Simulation summary

tetragonal MnHf(AsO4)2 (space group I-4m2) by r2SCAN+U and HSE06 -> piezoelectric stress coefficient e_33 maximized over crystal orientation 0.36 C/m2, maximum longitudinal piezoelectric strain constant 2.3 pC/N, largest shear piezoelectric strain coefficient 5.1 pC/N, hydrostatic piezoelectric strain coefficient (magnitude) 0.0 pC/N, highest longitudinal piezoelectric coefficient g 21.9 mV m/N, square of the maximum thickness-mode electromechanical coupling factor 0.5 %